Ti$_{2}$CN (space group R$\bar{3}$m, No. 166) by r²SCAN+rVV10 → DOS within ~0.2 eV of E$_{F}$ 0.321 states/eV per atom, Fermi velocity averaged over the Fermi surface 6.222 10⁵ m/s
silicon carbide(10$\bar{1}$0) (space group P6$_{3}$/mmc, No. 194), 7.5 Å thin film by non-SCC DFTB (tight binding) → surface energy 1.46 J/m^2; vs measured: SiC (hexagonal, P63mc): mean surface energy = 3 J/m²